First-principles data

Task: estimate the HSE06 ΔSCF on r²SCAN geometries result for a Zn atom (with a share of the trapped electrons; neighbours O at 1.97, 2.04 and 2.12 Å; nearest metal Ga at 2.55 Å; 1.8 Å from the defect) at an O vacancy (charge 0; the missing O was bonded to 2 Ga and 2 Zn; nearest metals Ga at 1.5 Å, Zn at 1.8 Å, Zn at 1.9 Å, Ga at 2.4 Å and Zn at 3.5 Å) in amorphous InGaZnO₄ quenched at 3 K/ps (remark: not checked against measurements; a learned potential made the glass).
Answer: EB(Zn 2p) − ⟨EB(Zn 2p, defect-free film)⟩ 0.22 eV

Task: estimate the PBEsol on HSE06 geometries result for a substitutional thallium impurity in diamond cubic silicon (charge 0, spin 1/2, about C3v symmetry, nucleus: Si with 4 Si at 2.33 to 2.36 Å, 2.33 Å from the atom with the most spin, mean of 3 alike) (remark: probably depends on the cell's size; the isotropic part lacks core polarization).
Answer: isotropic HFCC of ²⁹Si 1.52 MHz and axial spin-dipolar term b of the ²⁹Si A-tensor (A∥ = a_iso + 2b) -2.08 MHz

Q: What does r²SCAN+rVV10 on rev-vdW-DF2 geometries give for an ordered monolayer of the thiol C10H5F17S (R-SH → RS* + ½ H2, R = 1H,1H,2H,2H-perfluorodecyl) on adsorbate-free Cu(100) surface (2.25 molecules per nm², 1 per cell) (remark: this kind of calculation missed its lab check; without the metal adatoms that real thiolates bind; such changes were mostly too negative)?
A: The work function change upon coating is -0.92 eV.

Task: estimate the optB88-vdW//r²SCAN+rVV10 result for the reaction MoF6 → MoF5* + F* at a full inhibitor layer of (dimethylamino)trimethylsilane (bound by SiMe3(NMe2) + H* → SiC3H9* + C2H7N; 2.8 per nm²), less one molecule per cell, on amorphous SiO2 with 4.1 OH per nm² (1.45 nm² cell) (remark: not checked against measurements; an unconfirmed saddle; one patch of a glass that a learned potential made; the slab has a lower form).
Answer: apparent barrier (transition state vs. separated reactants) 0.19 eV and reaction barrier from the adsorbed state 0.71 eV

Task: estimate the rev-vdW-DF2 result for the reaction Ru(tmm)(CO)3* → Ru(CO)3* + tmm* on Ru(0001) (tmm: trimethylenemethane) (remark: this method puts whole depositions too far uphill).
Answer: ΔrE for separately adsorbed species -1.14 eV

Q: What does ωB97M-V//PBE0-D3(BJ) give for the gas-phase reaction Al(OtBu)3 → Al(OH)(OtBu)2 + Me2C=CH2 (remark: not checked against measurements)?
A: The reaction enthalpy ΔHr at T = 298 K is 63.5 kJ/mol, the ΔrG (298 K, 1 bar) is 5 kJ/mol, the ΔrG (500 K, 1 bar) is -38 kJ/mol and the ΔrG (700 K, 1 bar) is -81 kJ/mol.

Q: What does r²SCAN+rVV10 give for the reaction SiH2Cl2(g) → SiH2Cl* + Cl* (dissociative adsorption) at two neighbouring top atoms (bare Si and bare Si) on otherwise H-covered 4H-SiC(0001) (0.98 nm² cell) (remark: its electronic state is in doubt)?
A: The d(Si–Si) at the TS (bond formed) is 3.31 Å, the d(Cl–Si) at the TS (bond formed) is 2.88 Å, the d(Si–Cl) at the TS (bond cleaved) is 2.08 Å and the lower bound on the imaginary vibrational wavenumber of the transition state is 187 cm⁻¹.

Task: estimate the HSE06 ΔSCF on r²SCAN+rVV10 geometries result for a Hf atom (in C9H24HfN3; bonded to 3 N, and to 3 O of the surface) of the adsorbed product of the step Hf(NEtMe)4 → Hf(NEtMe)3* + NEtMe* on bare monoclinic HfO2(-111) (coverage 0.76 per nm²) (remark: its lab check passed, but had no case like this; the product may have lower forms; less sure for a transition metal in a compound).
Answer: ΔEB(Hf 4f7/2) relative to the substrate line -0.37 eV

Task: estimate the LAK on r²SCAN geometries result for a Zn atom (bonded to 4 O; 3.08 Å from the defect) at an O vacancy holding one H (charge +1; as H on metal; the missing O was bonded to 1 In and 3 Zn; nearest metals Zn at 1.7 Å, In at 2.1 Å, Zn at 2.2 Å, Zn at 2.5 Å and Zn at 3.1 Å) in amorphous In-Zn oxide (In:Zn = 1:3) (remark: such values missed their lab check; a learned potential made the glass).
Answer: ⁶⁷Zn quadrupole coupling constant (C_Q) 14.4 MHz

Task: estimate the HSE06 on r²SCAN geometries result for diffusion of interstitial aluminum in molybdenum monocarbide (MoC) in P6̄m2, no. 187 (remark: not checked against measurements; a hybrid on so coarse a k-mesh is unreliable in a metal).
Answer: in-plane migration barrier, (001) plane 2.01 eV

Task: estimate the r²SCAN+rVV10 result for the reaction N-H* + N-GaMe2* → (N)2GaMe* + CH4 (later ligand exchange; following N-H* + GaMe3 → N-GaMe2* + CH4; the grafted Ga is bonded to one N and one NH2 of the surface) on GaN(101̄0) with Ga-NH₂ and N-H surface groups, one on each top Ga and N atom (0.99 nm² cell).
Answer: d(H–C) at the TS (bond formed) 1.41 Å, d(N–H) at the TS (bond cleaved) 1.35 Å, d(Ga–C) at the TS (bond cleaved) 2.35 Å and lower bound on the imaginary vibrational wavenumber of the transition state 1291 cm⁻¹

Task: estimate the ωB97M-V//ωB97X-D3(BJ) result for the gas-phase silylation MoH2Cp2 + SiH4 → MoH2(SiH3)Cp + CpH (remark: not checked against measurements; the saddle lies below the separated products; part of the path wasn't followed, so the barrier may be higher).
Answer: enthalpy barrier at 298 K with respect to the free reactants on the singlet potential energy surface 173.3 kJ/mol

Q: What does PBEsol give for the [011]-oriented step edge on the aluminum-terminated (100) face of nickel monoaluminide (NiAl) in Pm3̄m, no. 221 (unreconstructed, one layer high, from the vicinal (5 -1 1) surface with terraces 10.1 Å wide, second lowest-energy edge termination in PBEsol at midway chemical potentials, whose least coordinated atom is Al with 6 neighbours, stoichiometric, mean over the Ni atoms with 13 neighbours within 2.98 Å)?
A: The displacement u⊥ from the bulk lattice site (normal to the vicinal plane, positive outwards) is 0.05 Å, the average change from bulk in the lengths of bonds to neighboring atoms is 0.1 % and the centroid of the occupied d-projected DOS with respect to EF is -2.40 eV.

Q: What does HSE06 on r²SCAN geometries give for a Ga atom (bonded to 6 O; 3.43 Å from the defect) at interstitial H (charge -1; as H on metal; nearest metals In at 1.8 Å, Ga at 2.1 Å, In at 2.3 Å, Ga at 3.3 Å and In at 3.4 Å) in non-crystalline In-Ga oxide of metal composition In:Ga = 1:1 (remark: such values missed their lab check; a learned potential made the glass; usually not the lowest form at this charge)?
A: The gallium-71 quadrupolar coupling C_Q is 18.5 MHz.

Q: What does r²SCAN ΔSCF give for an O atom (neighbours Ga at 1.83 Å (which has 4 O), Ga at 1.88 Å (4 O), Ga at 2.01 Å (5 O)) in amorphous Ga₂O₃ (a-Ga₂O₃) (defect-free, quenched sample 4) (remark: not checked against measurements; a learned potential made the glass)?
A: The EB(O 1s) − ⟨EB(O 1s, defect-free film)⟩ is 0.37 eV.

Task: estimate the HSE06 result for C at an interstitial site near the interface between (11̄00)-oriented 4H-SiC and its SiO₂ overlayer (1.1 Å into the amorphous SiO2 from interface 1, bonded to 1 C + 1 O at charge +2, bonded to 1 O + 2 Si at charge -2) (remark: one site in one model; this method missed its lab check).
Answer: Et − Ev (+1/0), 4H-SiC 1.44 eV, depth of the +1/0 charge transition level below the conduction band edge of 4H-SiC 1.70 eV, defect level (+1/0) above EV of a-SiO₂ 3.61 eV and (+1/0) charge transition level below the CBM of amorphous SiO₂ 3.86 eV

Task: estimate the r2SCAN result for the As_Si substitutional defect at the (112) symmetric [11̄0]-tilt grain boundary in C11b WSi₂ (one solute atom per 0.82 nm²) (remark: not checked against measurements; the solute relaxes over 1 Å off that site).
Answer: E_seg at the most stable segregation site, relative to a substitutional site in bulk WSi₂ (negative if bound) -0.80 eV

Q: What does DD-r²SCAN give for interstitial hydrogen adjacent to a carbon-on-nitrogen substitution in wurtzite aluminum nitride in P6₃mc, no. 186 (in its lowest form at each charge) (remark: the pair may not be bound; not checked against measurements)?
A: The (0/-2) CTL above the VBM is 5.03 eV, the pressure coefficient of ε(0/-2) − EV is 12 meV/GPa and the d[EC − ε(0/-2)]/dP is 31 meV/GPa.

Q: What does r²SCAN+rVV10 give for La-doped layered hexagonal AlN (16.7% of cation sites, layers held flat) (clamped to the wurtzite phase's (0001) plane at 0% biaxial strain, one quasi-random Al40La8N48 cell) (remark: not checked against measurements)?
A: The lattice constant a is 3.245 Å and the c is 5.201 Å.

Task: estimate the rev-vdW-DF2 result for the CH₂C(O)O adsorbate on Rh(211).
Answer: net Bader charge of the adsorbate -0.75 e, change in work function due to adsorption of one adsorbate per 1.07 nm² 0.08 eV and highest adsorbate normal-mode frequency (harmonic approximation) 3051 cm⁻¹

Task: estimate the r²SCAN+rVV10 result for one Ca atom on free-standing graphene with a divacancy whose 4 rim atoms are replaced by N (where it lands).
Answer: Bader charge on the Ca atom 1.53 e, Hirshfeld spin population of Ca, N↑ − N↓ 0.00 μ_B, total spin magnetic moment 0 μ_B and minimum Ca–N distance 2.25 Å

Q: What does RPBE//rev-vdW-DF2 give for F–Si bond cleavage in adsorbed SiF on W(110), leaving F* and Si* (remark: not checked against measurements)?
A: The ΔrE for separately adsorbed species is 0.52 eV.

Task: estimate the r²SCAN-D4//ωB97X-D3(BJ) result for the gas-phase dissociative electron attachment e⁻ + HtBu-amd → (CH3)3CNHC(CH2)NC(CH3)3⁻ + H (parent molecule: N,N'-di-tert-butylacetamidine) (remark: not checked against measurements).
Answer: thermodynamic threshold (T = 0 K) 2.59 eV

Task: estimate the harmonic transition-state theory on RPBE//rev-vdW-DF2 result for the reaction SiH3CH2CHCH2* → CH2CHCH2* + SiH3* on Si-terminated IrSi(011) (axes b < a < c) (remark: a pose with a barely broken bond is lower; it probably has a faster way to split).
Answer: decadic logarithm of the forward rate coefficient in s⁻¹ at 200 °C -2.9, decadic logarithm of the forward rate coefficient in s⁻¹ at 300 °C -0.2 and decadic logarithm of the forward rate coefficient in s⁻¹ at 400 °C 1.7